DFT results

formula; symmetry; system; method; remark; result
rhombohedral barium rhodium fluoride BaRhF₆; R-3m, #166; Cl_{F} center, 1 out of 18; MVS; -; "total spin moment per cell 2.997 μB; maximum atom-resolved spin moment 0.704 μB"
rhombohedral CaNi₂P₂O₈; R-3, #148; V_{Ca}⁰ center, 52 atoms/cell; r2SCAN+rVV10; -; "total spin moment per cell 2 μB; maximum atom-resolved spin moment 1.787 μB"
trigonal Fe₂Ni₇ intermetallic; P-31m, #162; V_{Fe}⁰ center, 27 atoms/cell; PBEsol; doubtful; total spin moment per cell 27.06 μB
MgZn7S5Te3; Cm; Bi substituting for S (site 4 of 5), 1 in 10; PBEsol; doubtful; "total spin moment per cell 0.053 μB; maximum atom-resolved spin moment 0.010 μB"
triclinic K₂Sb₂SeTe₃; P1, #1; Se_{Sb}⁰ center (site 1 of 2), 32 atoms/cell; PBEsol; doubtful: the moment doesn't fit the electron count, so bands are partly filled on this k-mesh; "total spin moment per cell 0.747 μB; maximum atom-resolved spin moment 0.128 μB"
theta-Al2O3; C2/m; Er substituting for Al (4-fold site), 1 in 24; MS1; -; "total spin moment per cell 3 μB; maximum atom-resolved spin moment 2.865 μB"
cubic lithium calcium technetium hydride LiCa₂TcH₆; Fm-3m, #225; Fe_{Tc} center, 1 out of 4; r2SCAN+rVV10; -; "total spin moment per cell 1 μB; maximum atom-resolved spin moment 0.775 μB"
lithium niobite (LiNbO₂); -; Mn_{Li} center, 1 out of 8; r2SCAN+rVV10; -; "total spin moment per cell 4.002 μB; maximum atom-resolved spin moment 4.210 μB"